{"formula": "Al Σ5(310) grain boundary co-doped with Ni and Y", "xc": "PBE", "boundary energy [J/m²]": -0.895, "work of separation [J/m²]": 2.06, "segregation energy [eV per solute]": -1.09, "segregation energy of the least bound solute [eV]": -0.771}
{"formula": "ThK₂S₃", "sg": "C2/m", "xc": "r2SCAN+rVV10", "volume [Å³/atom]": 28.6}
{"formula": "ordered Mg₀.₇₅Zn₀.₂₅O", "sg": "P4/mmm", "xc": "r2SCAN", "calculated band gap [eV]": 3.37}
{"formula": "Ni₂CaAs₂", "sg": "I4/mmm", "case": "(114) slab, without spin polarization", "xc": "PBE", "surface energy [J/m2]": 0.77}
{"formula": "Si: silicon with 1 F, 3 Si and 1 H added, in charge state +2, structure 6b9e10", "xc": "Our DFT code (PBEsol)", "energy from the start [eV]": 0.59}
{"formula": "Ta4N5", "sg": "I4/m", "xc": "PBE", "density [g/cm³]": 12.95, "energy above competing phases [meV/atom]": 27, "cohesive energy [eV/atom]": 7.63, "states at Fermi level [per eV per atom]": 0.17}
{"formula": "GaNaI₂", "sg": "Cmcm", "case": "(010) slab", "xc": "r2SCAN+rVV10", "surface energy [J/m2]": 0.17}
{"formula": "10^19 cm⁻³ Be-doped GaP from growth at 750 °C and anion share 0", "xc": "VASP (PBEsol)", "log10 of the holes per cm³": 19.00, "acceptor level [eV]": 0.0392, "log10 of the compensating charge per cm³": 13.78, "supersaturation [eV]": -0.281}